Computed values

| formula | symmetry | functional | ħω_p (intraband, unscreened) [eV] | smallest principal Drude plasma energy ħω_p [eV] | ħω of the lowest plasmon [eV] | −Re(ε)/Im(ε) at a wavelength of 633 nm | solar absorptance α_s (opaque) [%] | light transmittance τ_v of a 10 nm layer [%] |
|---|---|---|---|---|---|---|---|---|
| TiNb10 | C2/m, No. 12 | r²SCAN | 5.59 | 5.50 | 10.57 | 0.21 | 30 | 24 |